Zr(cyclo[C(CH2)CHCHCHCH])(MeCp) adsorbed on Si-terminated ZrSi2(021) (axes c < a < b)
functional: rev-vdW-DF2
nearest-neighbour Zr_ads–Si_surf distance: 2.70 Å
shortest bond from adsorbate Zr to surface Zr: 3.71 Å
nearest-neighbour C_ads–Si_surf distance: 1.94 Å
d_max(Zr-C) within the adsorbate: 2.69 Å
largest C-C bond length inside the adsorbate: 1.50 Å